With HSE06, we obtain for an O vacancy with added 2 H near the interface of amorphous ZrO2 on amorphous SiO2 (0.3 Å into the amorphous ZrO2 from interface 1) (remark: one site in one model; a lower structure may be missing; the passivant doesn't stay bonded at the defect; a nearby site is lower; a lower state of another sort isn't counted; an unsure charge correction; not checked against measurements) a H binding energy, positive when bound, referenced to 2 separate H_i 4.0 Å into a-SiO2, E_F at the VBM of a-ZrO2 of 1.23 eV.